Crystal, Space group, Method, Result
Cu2CsH3, "Cmcm, no. 63", r2SCAN, hole effective mass along the c axis 0.40 m₀; hole effective mass along the a axis 5.4 m₀; hole eff. mass (b direction) 5.8 m₀
Y2CrN4, P21/m, r2SCAN, hole eff. mass (b direction) 0.73 m₀; hole effective mass at 4 degrees from the crystallographic a direction 3.1 m₀; valence-band hole effective mass at an angle of 4° to the reciprocal axis c* 4.7 m₀
Hg2Rb3Br7, "Cmmm, no. 65", r2SCAN+rVV10, hole effective mass along the c axis 0.40 m₀; hole eff. mass (b direction) 2.5 m₀; hole effective mass along the a axis 11 m₀
WLiNaCl6, "P-31c, no. 163", r2SCAN+U, hole eff. mass (ab plane) 7.0 m₀; hole effective mass along the c axis 25 m₀
CrCuSrTe3, "P21/m, no. 11", r2SCAN+rVV10, hole eff. mass (b direction) 0.20 m₀; hole effective mass at 12° from the a* axis 1.8 m₀; hole band mass in a direction inclined at 12° to [001] 11 m₀
BaLa2O4, C2/c, r2SCAN, hole effective mass m_h* at 22° to the [101] axis 1.2 m₀; hole eff. mass (b direction) 16 m₀; hole effective mass m_h* at 17° to the [10−1] axis 42 m₀
AlCa3Na3Sb4, "P63mc, no. 186", r2SCAN+rVV10, hole eff. mass (ab plane) 0.79 m₀; hole effective mass along the c axis 0.16 m₀
tetragonal lead tin fluoride, -, r2SCAN+rVV10, hole eff. mass (ab plane) 1.9 m₀; hole effective mass along the c axis 18 m₀
C14H12O3, "P-1, no. 2", r2SCAN+rVV10, hole effective mass at 13° from the normal to the ac plane 4.7 m₀; hole effective mass at 6 degrees from the crystallographic a direction 16 m₀
Sn4SrBa3O12, "Pmmm, no. 47", r2SCAN, hole effective mass along the a axis 1.8 m₀; hole eff. mass (b direction) 2.3 m₀; hole effective mass along the c axis 2.5 m₀
C13H11NO5, "P-1, no. 2", r2SCAN+rVV10, hole effective mass along the a axis 2.5 m₀; hole eff. mass (b direction) 6.5 m₀
V4Bi3YO16, "C222, no. 21", r2SCAN, hole effective mass along the a axis 0.75 m₀; hole eff. mass (b direction) 4.3 m₀; hole effective mass along the c axis 6.4 m₀
K2GeF6 (potassium hexafluorogermanate), "P63mc, no. 186", r2SCAN, hole eff. mass (ab plane) 14 m₀; hole effective mass along the c axis 20 m₀
PuAgH2Cl8, "P-1, no. 2", r2SCAN+rVV10, hole effective mass m_h* at 2° to the [110] axis 2.9 m₀; valence-band hole effective mass at an angle of 2° to the reciprocal axis c* 4.2 m₀; hole effective mass m_h* at 4° to the [1−10] axis 41 m₀
Ga2SnO4, Ama2, r2SCAN, hole eff. mass (b direction) 1.7 m₀; hole effective mass along the c axis 2.4 m₀; hole effective mass along the a axis 32 m₀
C7H11N3O2S, "P-1, no. 2", r2SCAN+rVV10, hole effective mass at 4 degrees from the crystallographic a direction 1.9 m₀; hole effective mass at 3° from the normal to the ac plane 5.3 m₀; hole band mass in a direction inclined at 10° to [001] 18 m₀
AlCoCu2Sr2O7, "Ima2, no. 46", r2SCAN+U, hole effective mass along the c axis 4.1 m₀; hole eff. mass (b direction) 5.4 m₀; hole effective mass along the a axis 8.4 m₀
VCsSe2S, "P-1, no. 2", r2SCAN+rVV10, hole effective mass along the a axis 0.67 m₀; hole effective mass m_h* at 17° from [010] 44 m₀
VNbO4, "Cmm2, no. 35", r2SCAN+U, hole effective mass along the a axis 1.9 m₀; hole effective mass along the c axis 4.5 m₀; hole eff. mass (b direction) 5.1 m₀
K2PtH4, P42/mnm, r2SCAN, hole eff. mass (ab plane) 18 m₀
KGaSe3, P1, r2SCAN+rVV10, hole effective mass m_h* at 16° from [010] 1.2 m₀; hole effective mass m_h* at 27° to the [10−1] axis 2.3 m₀; valence-band hole effective mass at an angle of 13° to the reciprocal axis c* 5.7 m₀
Sr5As2P6, "C2/m, no. 12", r2SCAN+rVV10, hole effective mass at 3 degrees from the crystallographic a direction 0.45 m₀; hole eff. mass (b direction) 0.83 m₀; valence-band hole effective mass at an angle of 3° to the reciprocal axis c* 2.3 m₀
C10H12ClNO3S, "P-1, no. 2", r2SCAN+rVV10, hole effective mass at 15° from the normal to the ac plane 9.9 m₀; hole band mass in a direction inclined at 13° to [001] 16 m₀; hole effective mass at 18 degrees from the crystallographic a direction 32 m₀
C8H20BiCuI5N, "P-1, no. 2", r2SCAN+rVV10, hole effective mass at 4 degrees from the crystallographic a direction 4.0 m₀; valence-band hole effective mass at an angle of 5° to the reciprocal axis c* 12 m₀